r2SCAN meta-GGA gives an ordered alloy with Sn on 1 of 16 Ru sites in Ru (P63/mmc) (neutral Ru15Sn cell of symmetry P-6m2, in tension along [0001], other stresses relaxed) (remark: run without spin, though a magnetic state lies lower at the highest stress) a spacing of the Ru-Ru neighbours stretched most by the load at 10% strain in tension of 2.886 Å, a spacing of the Ru-Ru neighbours stretched most by the load at 11.2% strain in tension of 2.955 Å, a spacing of the Ru-Ru neighbours stretched most by the load at 12.5% strain in tension of 3.010 Å, a spacing of the Ru-Ru neighbours stretched most by the load at 15% strain in tension of 3.106 Å and a spacing of the Ru-Ru neighbours stretched most by the load at 17.5% strain in tension of 3.192 Å.